Calculated properties

| Formula | Space group | Case | lab value | Functional | Remark | Result |
|---|---|---|---|---|---|---|
| Ag6AsPSe8 | Pm, #6 | - | - | PBEsol | - | isotropic shear modulus μ (Hill approximation) 10.67 GPa; E_Hill 29.66 GPa; maximum phonon frequency at Γ (simulation cell) 388.4 cm-1; mixing energy relative to Ag3PSe4 and Ag3AsSe4 in the Pmn21 structure 1.152 meV atom⁻¹; Poisson's ratio (Voigt–Reuss–Hill average) 0.390; longitudinal sound speed in the polycrystalline material 3.124 km/s |
| CaAg3Ga3 | P21/m | (010) surface, 8.7 Å film | - | r²SCAN | doubtful: it includes the strain energy of another functional's geometry | surface energy γ 0.79 J/m² |
| YbAu2Si2 | I4/mmm, #139 | (100) slab, d_slab = 6.4 Å | - | HSE06 | - | workfunction 4.35 eV |
| Cs4Pd2Te3Se | Pm | - | - | PBEsol | - | mean electronic dielectric constant ε_∞ 7.497; polarization-averaged long-wavelength refractive index 2.738 |
| In3Te4 | R-3m | Cd substituting for In (site 1 of 2), 1 in 12 | - | HSE06+D3(BJ) | doubtful: it includes the strain energy of another functional's geometry | substitution energy 0.00 eV |
| half-Heusler TaCoSn | F-43m, #216 | - | - | HSE06 | - | calculated direct band gap 1.942 eV |
| TiTa3Mo4 | P4/mmm, #123 | Zr substitutional on Ta (site 2 of 3), 1 in every 12 substituted | - | PBEsol | - | substitution energy 0.67 eV |
| HfGeO4 | I4_1/amd, #141 | (100) slab, d_slab = 10.0 Å | - | PBEsol | - | surface energy γ 0.91 J/m² |
| CaCu2P2 | I4/mmm | - | - | r2SCAN+SOC | - | DOS near E_F (about ±0.4 eV) 0.261 states/eV per atom |
| La2RuPt3P4 | P-4m2 | neutral La vacancy, 30-atom cell, from the pure elements | - | OFR2 | doubtful: it includes the strain energy of another functional's geometry | formation energy E_f 4.66 eV |
| HfTaSnS6 | P3m1, #156 | F substitutional on S (site 3 of 6), 1 in every 24 substituted | - | rVV10 | - | substitution energy -1.99 eV |
| Sc6IrCo5 | Cmmm, #65 | - | - | SevenNet-0 (machine-learned potential) | - | ΔH_f -0.52 eV atom⁻¹ |
| Zr2InAl | P4/mmm | - | - | HSE06 | doubtful: it includes the strain energy of another functional's geometry | ΔH_f -0.47 eV atom⁻¹ |
| Al2O3 | Pbcn, #60 | Sb substitutional on Al, 1 in every 16 substituted | undoped Al2O3 (phase not stated): band gap 9.2 eV | vdW-DF2 | - | calculated maximum bandgap in the neighbourhood of the Fermi energy 3.724 eV; calculated gap between the highest occupied and lowest unoccupied levels 3.724 eV |
| La5In3O | Fmmm, #69 | Pb substitutional on In (9-fold site), 1 in every 12 substituted | - | PBEsol | - | DOS near E_F (about ±0.4 eV) 1.025 states/eV per atom |
| NiPt | I4_1/amd, #141 | (001) slab, d_slab = 5.7 Å | - | PBEsol | - | mean NN distance 2.566 Å; z_max − z_min of the slab's atomic positions 3.765 Å; shortest interatomic distance 2.544 Å |
| NaBS2 | R-3c, #167 | As substitutional on S (2-fold site), 1 in every 24 substituted | - | r2SCAN+D3(BJ) | - | total spin moment per cell 1 Bohr magnetons; largest local magnetic moment (spin contribution) 0.220 Bohr magnetons |
| Mn8Os2SiGe | C2/m, #12 | - | - | PBEsol | doubtful: it relaxed to a cell whose proportions differ from the given one's by over 8% | ΔH_f -0.02 eV atom⁻¹ |
| BaSn5Te6 | C2/m, #12 | - | - | OFR2 | doubtful: it includes the strain energy of another functional's geometry | ΔH_f -0.51 eV atom⁻¹ |
| Y6PdCu5 | Cmmm, #65 | (010) slab, d_slab = 21.8 Å | - | HISS | - | calculated bandgap 0.00 eV |
| PtTe | P6_3/mmc, #194 | (10-10) slab, d_slab = 3.7 Å | - | PBEsol | - | surface energy γ 0.41 J/m² |
| RaGaAs | P3m1 | (11-20) surface, 10.9 Å film | - | HISS | - | conduction band minimum below the vacuum level 2.77 eV |
| Pd3Sb2 | Ibam, #72 | (010) slab, d_slab = 10.9 Å | - | PBEsol | - | workfunction 4.53 eV |
| Rb2CdSnCl6 | R-3, #148 | - | - | r²SCAN | - | lattice constant a 7.639 Å; lattice parameter c 18.06 Å |
| Sn4PtS8Se2 | Cm, #8 | 2D slab, number of layers: 1 | - | HISS | - | calculated bandgap 2.33 eV |
| CoAsO4 | C2/m, #12 | 2D slab, number of layers: 1 | - | TASK | - | conduction band minimum below the vacuum level 5.64 eV |
| MgCdRh8Zn4Ge2 | I4/mmm, #139 | - | - | LDA | - | DOS near E_F (about ±0.4 eV) 0.360 states/eV per atom |
| Pb4S3Se | Fmm2 | In substituting for Pb (next to 5 S and 1 Se), 1 in 16 | - | PBEsol | - | lattice constant a 8.410 Å; b-axis lattice constant 11.86 Å; lattice parameter c 8.399 Å; ⟨d⟩ from the doped site to its 6 NNs 2.892 Å; volume change per atom -0.902 % |
| Au3Ag4 | Immm | (010) surface, 4.1 Å film | - | PBEsol | doubtful | DOS near E_F (about ±0.2 eV) 0.326 states/eV per atom |
| Mg7ZnO8 | Pmmm | S substituting for O (site 1 of 4), 1 in 16 | - | r2SCAN0 | - | calculated maximum bandgap in the neighbourhood of the Fermi energy 6.086 eV; calculated gap between the highest occupied and lowest unoccupied levels 6.086 eV |
| LaAg2Zn | - | slab cut parallel to the (11-20) plane, ca. 11 Å thick, in the ordered crystal's own setting, outermost Ag sites occupied by Li | - | BEEF-vdW | - | DOS near E_F (about ±0.2 eV) 0.984 states/eV per atom |
| CuGaAl | P4/nmm | (101) surface, 9.9 Å film | - | PBEsol | - | calculated bandgap 0.00 eV |